First-principles data

Ni2O5S (space group C2/m)
functional: r²SCAN+U
net moment: 0.00 μB/atom

PuPa3Li4S8 (space group R-3m)
functional: r2SCAN
net moment: 0.00 μB/atom

Ga2EuSi2O8 (space group P-3)
functional: r2SCAN
net moment: 0.54 μB/atom

Ir5Ti4Y (space group P4/mmm)
functional: r2SCAN
net moment: 0.03 μB/atom

In2ZrSc (space group Cmmm)
functional: r2SCAN
net moment: 0.00 μB/atom

Rb2CuV2O12P2 (space group P21/c)
functional: r2SCAN
net moment: 0.05 μB/atom

OsLiRbBr6 (space group P312)
functional: r²SCAN+rVV10
net moment: 0.00 μB/atom

FeCuAgO4 (space group C2/m)
functional: r²SCAN+U
net moment: 0.00 μB/atom

Pa3Ce3LiS8 (space group R-3m)
functional: r2SCAN
net moment: 0.44 μB/atom

PuAlBa2S5 (space group Cmc21)
functional: r²SCAN+rVV10
net moment: 0.56 μB/atom

MnPu2Si2 (space group C2/m)
functional: r2SCAN
net moment: 1.50 μB/atom

AgRb2CsF6 (space group P21/c)
functional: r2SCAN
net moment: 0.00 μB/atom

Ni2Co (space group P21/m)
functional: r2SCAN
net moment: 1.10 μB/atom

AmCePo6 (space group Amm2)
functional: r²SCAN+rVV10
net moment: 0.87 μB/atom

Mg2Mn3O8 (space group C2/m)
functional: r²SCAN+U
net moment: 0.00 μB/atom

Ag4ScLa3 (space group P4/mmm)
functional: r2SCAN
net moment: 0.02 μB/atom